Simulation summary

Crystal & Space group & System & Theory & Remark & Result \\
\hline
acid ionization [WO(C$_6$H$_4$O$_2$)(OH)$_2$(H$_2$O)](aq) ⇌ H⁺(aq) + [WO$_2$(C$_6$H$_4$O$_2$)(OH)(H$_2$O)]⁻(aq) & - & ligand, in any protonation state: catecholate & ωB97M-V/SMD//B3LYP-D4 with no outer waters and a literature proton hydration energy & this method missed its lab check; the method's mean absolute error on like measurements is 4.1 log units & pK_a at 25 °C -1.3; standard reaction free energy ΔG° at 25 °C -7.4 kJ/mol \\
GaInZnO$_4$ & No. 160 & aluminum substitutional on zinc ($\mathrm{Al_{Zn}}$), ordered host, defect charge +1, defect density 1E20/cm³, carrier scattering of phonons omitted, direction-averaged & PBEsol (partly with r²SCAN force constants) + T-matrix and Boltzmann transport & the same calculation in r2SCAN missed its lab check on dopants that give free carriers; the defect's scattering is probably a little low; the real, disordered material conducts heat much less well; probably a little high, from the phonon mesh & lattice thermal conductivity reduction at 300 K 8.5 %; excess thermal resistivity at 300 K 4.0 m K/kW \\
Mg-substituted ZnO in the layered hexagonal phase, kept flat, with Mg at 33.3% cation-site occupancy & - & ε$_{xx}$ = ε$_{yy}$ = 0% referred to the wurtzite phase's (0001) plane, one SQS realization, Zn$_{32}$Mg$_{16}$O$_{48}$ & r2SCAN & not checked against measurements & a-axis lattice parameter 3.247 angstrom; c 4.716 angstrom \\
alpha-Al2O3 & R-3c & interstitial H next to interstitial O, charge +1, C1 symmetry, local vibrational mode: the 2nd highest of 4, a bend or wag of H across its bond to O & RPBE at r²SCAN's lattice & - & vibrational wavenumber in the harmonic approximation using a cell with 80 sites and a single k point 1570 cm⁻¹ \\
reaction 2 MoOCl3(g) + 4 HI(g) → Mo(s) + MoO2Cl2(g) + 2 I2(g) + 4 HCl(g) & - & - & r²SCAN+rVV10//rev-vdW-DF2 & this method missed its lab check, putting depositions too far uphill & reaction energy from total electronic energies 0.82 eV; Gibbs free energy of reaction at 200 °C and 1 bar partial pressure of each gas 0.70 eV; Gibbs free energy of reaction at 300 °C and 1 bar partial pressure of each gas 0.66 eV; Gibbs free energy of reaction at 400 °C and 1 bar partial pressure of each gas 0.62 eV \\
Pt$_2$Si & No. 139 & platinum self-interstitial ($\mathrm{Pt_{i}}$) & r²SCAN + defect scattering theory & not checked against measurements; may depend on the cell's size; spin-orbit coupling would change it & direction-averaged residual resistivity per atomic percent in the dilute limit 14.3 μΩ cm per at.%; a-axis residual resistivity per atomic percent in the dilute limit 16.4 μΩ cm per at.%; specific residual resistivity along the c axis (dilute limit) 10.1 μΩ cm per at.% \\
gaseous Hf(MeCp)2 & - & name: bis(methylcyclopentadienyl)hafnium & ωB97M-V//ωB97X-D3(BJ) & a ground state's spin is unsure & hafnium 5d content of the orbital vacated by vertical electron removal 73 %; carbon 2p content of the orbital vacated by vertical electron removal 19 %; fraction of the vertically ionized orbital outside the occupied free-atom shells 5 %; rms radius of the orbital vacated by ionization without geometry relaxation 1.8 angstrom \\
hydrogenated amorphous silicon nitride (SiN:H) with 20% H (modelled as Si44N62H26) & - & reaction Si-N + H2S → Si-SH + H-N of one molecule with one Si-N bond, at one 1.75 Å bond picked as typical, with the attacked Si bonded to 4 N, and the leaving N to 3 Si at angles of 112° and 124° to the bond, in the product & r²SCAN+rVV10 & the glass is a bond-switching model; other bonds change too; the attacked bond doesn't fully break & interatomic distance from the attacked Si center to the leaving-group N 1.91 angstrom; Si–S distance (attacked atom to the molecule's S) 2.45 angstrom; S–H distance (S from the molecule, H the transferred atom) 2.58 angstrom; distance d(N–H) between the leaving and transferred atoms 1.03 angstrom \\
gas-phase reaction TiCl3(NHtBu) → TiCl3 + NHtBu & - & - & PBE0-D3(BJ) & not checked against measurements & enthalpy of bond dissociation at 298 K 313.4 kJ/mol; molar reaction entropy Δ_rS_m at 298 K and 1 bar 184 J/(mol K) \\
self-trapped-hole peroxide state (q = +2) in a-In-Ga-Zn-O with In:Ga:Zn = 1:1:2 & - & on atoms within a few Å of an O site at the top of the valence band, originally bonded to Zn at 1.93 Å, In at 2.13 Å, Zn at 2.15 Å, In at 2.45 Å & HSE06 (relaxed in HSE06) & a learned potential made the glass; not checked against measurements, and a related check on crystals missed; one site in one model; includes a lasting rearrangement of the glass & effective electron correlation energy (U) -0.45 eV \\
gaseous NI⁻ & - & in loosely held pieces, anion of: nitrogen monoiodide & ωB97M-V//ωB97X-D3(BJ) & - & spin multiplicity of the ground state 4 \\
bare W(110) & - & reaction MoCl5 → MoCl4* + Cl* at a full inhibitor layer of methanethiol (bound by MeSH → CH3S* + ½ H2; 8.1 per nm²), less one molecule per cell,, 1.48 nm² cell & r²SCAN+rVV10 & the reference layer relaxed to a lower form & interatomic distance between the reacting molybdenum and chlorine atoms at the transition state 2.80 angstrom; interatomic distance between the reacting chlorine and tungsten atoms at the transition state 3.01 angstrom \\
wurtzite BeO & - & carbon substitutional on beryllium ($\mathrm{C_{Be}}$), 1×10²⁰ cm⁻³ defects in the -4 charge state, C displaced on relaxation into an interstitial–vacancy-like pair, without phonon–carrier scattering & r²SCAN + T-matrix and Boltzmann transport & this method missed its lab check on dopants that give free carriers; the defect's scattering is probably a little low & in-plane (⊥ c) lattice thermal conductivity at 300 K 91.4 W/m-K; lattice thermal conductivity along the c axis at 300 K 94.8 W/m-K \\
molybdenum-doped In$_2$O$_3$ (Ia-3) with [Mo_In] = 1.9×10²¹ cm⁻³ (6.25% of that sublattice) & - & neutral dopant in a periodic supercell, site coordinated by 6 O, undoped r2SCAN lattice parameters, site symmetry -3, without SOC & r2SCAN & not checked against measurements; another form is close in energy, and other methods may prefer it; dopant states pin the Fermi level, so the carrier count is an estimate & mean energy of the majority-spin Mo d level in the conduction band (above the valence band edge) 2.27 eV; bottom of the majority-spin Mo d level in the conduction band (above the valence band edge) 2.10 eV; top of the majority-spin Mo d level in the conduction band (above the valence band edge) 2.36 eV; filling of the majority-spin Mo d level in the conduction band 95 %; share on Mo of the majority-spin Mo d level in the conduction band 76 % \\
amorphous In-Ga-Zn oxide (In:Ga:Zn = 4:1:1) & - & O atom (bonded to 3 In and 1 Ga at 2.07 to 2.22 Å), defect-free, quenched sample 2 & r2SCAN & such values missed their lab check; a learned potential made the glass & ¹⁷O C_Q -1.98 MHz; η$_Q$ 0.71 \\
dehydrated a-SiO$_2$ surface carrying free OH groups (1.4 per nm²) alongside strained, exposed Si atoms & - & N atom (in C9H24N3Zr; bonded to 2 C and Zr; N-C 1.45 to 1.47 Å, N-Zr 2.12 Å) of reacted Zr(NEtMe)4 (split into C9H24N3Zr (on O and Si) and C3H8N (on Si)), adsorption density 0.69 nm⁻² & PBEsol ΔSCF on r²SCAN+rVV10 geometries & not checked against measurements; one small patch, and a learned potential made the glass; the surface is metastable, as it has a lower form; other products may be lower & N 1s core-level shift with respect to N bound to 2 C and Zr in gaseous Zr(NEtMe)4 -0.30 eV \\